DFT results

1. MgTa2N3 (space group P63/mcm): DFT (LDA) net spin moment 0.00 μB per atom
2. monoclinic In5S6Tl (space group P21/m): DFT-r2SCAN ion-clamped dielectric constant (r²SCAN) 7.41
3. tetragonal Ag2LiPS4 (space group I-42m): DFT-r2SCAN formation energy per atom -0.52 eV/atom
4. cubic O20Sb12Sn (space group I23): derived from a search for surface states (r2SCAN) (remark: a learned potential puts a cut that couldn't be used 0.08 J/m² lower; the crystal distorts in a learned potential) surface-to-bulk band gap ratio (semilocal DFT) 96 %
5. BaAu2Zn3 (space group C2/m): DFT-r2SCAN modulus of elasticity in shear 15 GPa, Young's modulus of elasticity 41 GPa
6. monoclinic LaO6RuSrZn(100) surface (space group P21): DFT-r2SCAN E_surf 1.22 J/m2
7. orthorhombic B7Mg (space group Imma), Mo substitutional on B: r2SCAN, against HSE06's band edges EC − ED 0.98 eV, acceptor charge transition level referenced to the VBM 1.70 eV, depth of the defect's deepest level from the nearer band edge 0.98 eV, peak emission energy Eem of the defect 0.97 eV, classical barrier for nonradiative carrier capture 1.12 eV
8. orthorhombic BaNpO4 (space group Pbcm): r2SCAN+U maximum magnetic moment on an individual atom 0.93 μ_B, spontaneous magnetization 0.00 T, energy of the lowest non-ferromagnetic order relative to the ferromagnetic state -5 meV per magnetic atom
9. CsYCdSe3 (space group Cmcm), (010) surface: DFT-r2SCAN ionization potential (IP) 3.16 eV
10. cubic ordered In0.75Ga0.25P(110) surface (space group P-43m): r2SCAN+rVV10 E_surf 0.87 J/m2
11. La5CuBi3 (space group P63/mcm): r2SCAN+rVV10 mass density 8.22 g/cm3, cohesive energy Ec 4.56 eV/atom, D(EF) 0.79 per eV per atom
12. tetragonal BeMg3S4(102) surface (space group I-42m): DFT-r2SCAN ionization potential (IP) 6.54 eV
13. tetragonal AgAsCu2Te4(103) surface (space group I-42m): r2SCAN+rVV10 E_surf 0.42 J/m2
14. cubic CoSSb(100) surface (space group P213), nonmagnetic calculation: DFT-r2SCAN ionization potential (IP) 4.96 eV
15. LiGaSe2 (space group Pna21): an optimally tuned hybrid with spin-orbit coupling calculated bandgap 3.88 eV; vs experiment: band gap = 3.34 eV (single crystal, 298 K)
16. orthorhombic BTa(150) surface (space group Cmcm): r2SCAN+rVV10 E_vac − EF 4.71 eV; vs experiment: BTa (Cmcm): work function = 2.89 eV